Computed values

1. fluorinated monoclinic HfO$_{2}$($\bar{1}$11) with a surface F density of 18.3 × 10¹⁴ cm⁻², Hf atom (in HfI3; bonded to 3 I, and to 3 F of the surface) of reacted HfI4 (split into HfI3 (on F) and I (on Hf)), coverage 0.76 per nm²: r²SCAN ΔSCF on r²SCAN+rVV10 geometries (remark: not checked against measurements; the surface is metastable, as it has a lower form; other products may be lower; less sure for a transition metal in a compound) core-level Hf 4f7/2 binding-energy shift (relative to Hf bonded to 4 I in gaseous HfI4) -0.22 eV, initial-state part of the Hf 4f7/2 shift (relative to Hf bonded to 4 I in gaseous HfI4) 0.39 eV, final-state (screening) part of the Hf 4f7/2 shift (relative to Hf bonded to 4 I in gaseous HfI4) -0.61 eV